{"compound": "orthorhombic Hf2ZrCN2(010) surface", "space_group": "Imm2", "system": "4.6 Å thin film", "method": "PET-OMAD-S (machine-learned potential)", "surface energy [J m⁻²]": 1.61}
{"compound": "orthorhombic TiSnP2N6", "space_group": "Imm2", "method": "PET-OMat-S (machine-learned potential)", "E_f [eV atom⁻¹]": -0.44}